DFT results

amorphous indium gallium zinc oxide with In:Ga:Zn = 5:1:3 was studied in HSE06 (remark: a learned potential made the glass), where its atomic contribution of In to the conduction-band edge state equals 32 %, its atomic contribution of Ga to the conduction-band edge state equals 4 %, its atomic contribution of Zn to the conduction-band edge state equals 13 % and its atomic contribution of O to the conduction-band edge state equals 51 %.

amorphous indium gallium zinc oxide with In:Ga:Zn = 10:1:1 was studied in HSE06 (remark: a learned potential made the glass), where its atomic contribution of In to the conduction-band edge state equals 42 %, its atomic contribution of Ga to the conduction-band edge state equals 2 %, its atomic contribution of Zn to the conduction-band edge state equals 3 % and its atomic contribution of O to the conduction-band edge state equals 52 %.

amorphous In_5Zn_1O_x was studied in HSE06 (remark: a learned potential made the glass), where its atomic contribution of In to the conduction-band edge state equals 42 %, its atomic contribution of Zn to the conduction-band edge state equals 6 % and its atomic contribution of O to the conduction-band edge state equals 52 %.

Within HSE06, amorphous indium tin zinc oxide with In:Sn:Zn = 4:1:1 (remark: a learned potential made the glass; not checked against measurements) is found to have an atomic contribution of In to the conduction-band edge state of 35 %, an atomic contribution of Sn to the conduction-band edge state of 7 %, an atomic contribution of Zn to the conduction-band edge state of 6 % and an atomic contribution of O to the conduction-band edge state of 52 %.

amorphous In_2Ga_1O_x was studied in HSE06 (remark: a learned potential made the glass), where its atomic contribution of In to the conduction-band edge state equals 36 %, its atomic contribution of Ga to the conduction-band edge state equals 11 % and its atomic contribution of O to the conduction-band edge state equals 53 %.

Within HSE06, amorphous In-Ga-Zn oxide (In:Ga:Zn = 1:3:2) (remark: a learned potential made the glass) is found to have an atomic contribution of In to the conduction-band edge state of 13 %, an atomic contribution of Ga to the conduction-band edge state of 20 %, an atomic contribution of Zn to the conduction-band edge state of 16 % and an atomic contribution of O to the conduction-band edge state of 51 %.